We ran DD-PBE0 + transition-state theory with r²SCAN prefactors on oxygen vacancy in 1:1:4 amorphous In-Ga-Zn oxide (In:Ga:Zn cation ratio) (independent structural model 2 with 156 atoms) (remark: a learned potential made the glass; not checked against measurements; corrected for the glass's own relaxation) and found that its log10 of the defect diffusivity in cm²/s, charge +2, 100 °C is -20.4, its log10 of the defect diffusivity in cm²/s, charge +2, 200 °C is -15.9, its log10 of the defect diffusivity in cm²/s, charge +2, 300 °C is -13.0 and its log10 of the defect diffusivity in cm²/s, charge +2, 400 °C is -10.9. When an ordered monolayer of the alkyne C14H26 (R-C≡CH → RCC* + ½ H2, R = dodecyl) on bare Cu(100) substrate (coverage 4.51 molecules nm⁻², 2 per surface cell) is calculated with r²SCAN+rVV10 on rev-vdW-DF2 geometries (remark: not checked against measurements), the per-molecule reaction energy ΔEr (from the uncoated surface and gaseous reactant, ΔEr < 0 favorable) is -2.30 eV and the bare-surface work function Φ0 is 4.65 eV. We ran DD-r²SCAN on an arsenic-for-silicon substitution adjacent to the carbon vacancy in 4H-SiC (on the hexagonal C and hexagonal Si sites, net moment 0 μB at charge +1 and 1 μB at charge 0) (remark: such values missed their lab check) and found that its reorganization energy in charge state +1, from the optimized geometry of charge state 0 is 0.56 eV, its HR factor, q = +1, starting at the q = 0 geometry is 14, its energy of the effective phonon mode at charge +1, 1D configuration coordinate for the +1/0 transition is 35 meV, its reorganization energy in charge state 0, from the optimized geometry of charge state +1 is 0.60 eV, its HR factor, q = 0, starting at the q = +1 geometry is 14 and its energy of the effective phonon mode at charge 0, 1D configuration coordinate for the +1/0 transition is 38 meV. We ran r²SCAN+rVV10 on the band of the bend of OH bonded to Si (the highest in wavenumber of 3 such; one mode per cell) at the reacting site after the step O-SiH2I* + H2O → O-SiH2(OH)* + HI (earlier: SiH2I2 binds at O-H and loses I as HI) on α-cristobalite SiO2(101) with 4.9 single silanols per nm² (1.6 nm² cell) (remark: not checked against measurements; the product may have lower forms) and found that its IR intensity per cell with the field normal to the surface is 3.8 km/mol. We ran ωB97M-V//ωB97X-D3(BJ) on the gas-phase dissociative ionization e⁻ + Zr(OMe)4(OH2) → Zr(OMe)3(OH2) + OCH3⁺ (rearranged) + 2 e⁻ (remark: not checked against measurements) and found that its thermochemical threshold at 0 K is 12.00 eV. When one K atom on free-standing monolayer 1T-SnS2 with one S vacancy in the upper face is calculated with r²SCAN+rVV10 (remark: this method missed its lab check), the binding energy at the global-minimum site with respect to the free atom, positive if bound is 3.11 eV, the penetration transition-state energy vs. free atom is -0.59 eV, the most favourable site energy per K atom relative to bulk K is -2.19 eV, the saddle-point energy for K permeation through the sheet, relative to bulk K is 0.33 eV, the energy at the most stable site relative to an adatom on the pristine sheet is -0.37 eV and the transition-state energy for passing through the sheet, relative to an adatom on the pristine sheet is 2.16 eV. We ran r²SCAN ΔSCF on r²SCAN+rVV10 geometries on a Cl atom (bonded to Si of the surface) of reacted ClF3 (split into Cl (on Si) and 3 × F (on Si)) on H-terminated Si0.5Ge0.5(100)-(2×1) (one H per dimer atom) (coverage 0.82 × 10¹⁴ cm⁻²) (remark: not checked against measurements; one random arrangement of the alloy; other products may be lower) and found that its Cl 2p3/2 chemical shift referenced to the chlorine atom bonded to 3 F in the free ClF3 molecule is -9.02 eV, its Cl 2p3/2 binding-energy shift excluding final-state relaxation, relative to Cl coordinated to 3 F in gaseous ClF3 is -6.36 eV and its final-state term of ΔBE(Cl 2p3/2) vs. gas-phase ClF3 (reference Cl bonded to 3 F) is -2.66 eV. When Pbcn-phase HfO2 with Gd substituting 6.25% of the cations, compensated by O vacancies at 1.56% of O sites (fully relaxed Hf30Gd2O63 supercell, one special quasi-random structure) is calculated with r²SCAN+rVV10 (remark: not checked against measurements), the ΔE vs. Pca2_1 is 87.2 meV per formula unit. When the surface reaction CH3NH2(a) → CH3(a) + NH2(a) on Si-terminated MnP-structured RhSi(011) (axes b < a < c) is calculated with r²SCAN+rVV10//rev-vdW-DF2 (remark: not checked against measurements), the reaction energy at infinite separation of the adsorbed species is -0.76 eV. When an O vacancy (charge 0; 1.4 Å into the amorphous SiO2 from the interface; nearest its centre are Si at 1.1 Å, Si at 1.4 Å and O at 2.2 Å) in a stack of Si(001)–SiO2 interface model 2 is calculated with PBEsol on HSE06 geometries (remark: atoms' shifts narrowly missed their lab check; one small model of the interface), the change in initial-state Si 2p binding energy caused by the defect at one atom 1.1 Å from its centre is -0.07 eV, the change in initial-state Si 2p binding energy caused by the defect at one atom 1.4 Å from its centre is -0.24 eV, the defect-induced O 1s BE shift without final-state effects (one atom 2.2 Å from the defect center, lower signed value of the 2 site types there) is 0.01 eV, the initial-state O 1s BE shift due to the defect for the atom with the higher of 2 distinct values 2.2 Å from its center is 0.13 eV, the change in initial-state O 1s binding energy caused by the defect at one atom 2.4 Å from its centre is 0.07 eV and the change in initial-state O 1s binding energy caused by the defect at one atom 2.5 Å from its centre is 0.02 eV. We ran PBE0-D3(BJ)/SMD//B3LYP-D4 on Sn-O bond breaking (Sn-oxo resist model cluster: Sn(OH)3-OSn(OH)2CH3, reagent: H3PO4, solvent: water) (3 extra explicit H2O, [etchant] = 1 M, incoming ligand coordinates to the metal first) (remark: this method missed its lab check; rough, as its top isn't a saddle; the metal has fewer neighbors than in many solids, so may react far more easily than its film; the metal may hold too few waters; ωB97M-V's barriers on metals are below measured ones; forms with a further bridge, which can be much lower, were left out) and found that its free energy of activation ΔG_act (25 °C, max. rise from reactants or any prior minimum) is 45.6 kJ mol⁻¹ and its log10 of the pseudo-first-order Eyring rate constant per bond in s⁻¹ at 25 °C and 1 mol/L etchant is 4.8. We ran rev-vdW-DF2 on RuO(tmm) adsorbed on Ru(0001) (tmm: trimethylenemethane) and found that its net Bader charge of the adsorbate is -0.88 e, its work function shift on adsorption at 1 adsorbate per 1.02 nm² is -0.79 eV and its harmonic ν_max of the adsorbate is 3003 cm⁻¹. We ran DLPNO-CCSD(T)/CBS//B3LYP-D4 plus ωB97M-V/SMD solvation on Si-O bond cleavage in Si(OH)3-OH by NH2O⁻ in aqueous solution (3 extra explicit H2O, [etchant] = 1 M, associative pathway) (remark: this method missed its lab check) and found that its free energy of activation ΔG_act (25 °C, max. rise from reactants or any prior minimum) is 74.9 kJ mol⁻¹ and its log10 of the pseudo-first-order Eyring rate constant per bond in s⁻¹ at 25 °C and 1 mol/L etchant is -0.3. When an isolated neutral Be–S atom pair (zero of energy at infinitely separated atoms, lowest electronic state obtained) is calculated with scalar-relativistic MP2 (remark: not checked against measurements), the V(r = 0.35 Å) is 515.9 eV, the V(r = 0.4 Å) is 369.7 eV, the V(r = 0.45 Å) is 269.5 eV, the V(r = 0.5 Å) is 200.1 eV, the V(r = 0.6 Å) is 117.0 eV and the V(r = 0.7 Å) is 73.80 eV. We ran r²SCAN+rVV10//rev-vdW-DF2 on N2H4 adsorbed on Ir(211) (remark: the same calculation in rev-vdW-DF2 missed its lab check on binding energies) and found that its adsorption free energy in the harmonic approximation at 200 °C and 10 Pa is -1.04 eV, its adsorption free energy in the harmonic approximation at 300 °C and 10 Pa is -0.79 eV and its adsorption free energy in the harmonic approximation at 400 °C and 10 Pa is -0.53 eV. When polar orthorhombic HfO2 with Ti substituting for 6.25% of the cations ((111) film biaxially strained by +2%, one Hf30Ti2O64 SQS, P reversal in 32 f.u., lowest path found, path unconstrained) is calculated with LDA (remark: not checked against measurements), the energy barrier to polarisation reversal, ΔEb is 33.4 meV per formula unit.